Formula; System; Functional; Remark; a_iso(⁷³Ge) [MHz]; ⁷³Ge anisotropic hf coupling A_aniso (A∥ = A_iso + 2A_aniso) [MHz]
alpha-quartz GeO2; Y-P pair (Y_Ge–P_Ge), charge +1, spin 1/2, about C1 symmetry, nucleus: Ge with 4 O at 1.71 to 1.77 Å, 4.04 Å from the atom with the most spin; HSE06; "a lower, rearranged state exists; the isotropic part lacks core polarization"; 1.18; -0.07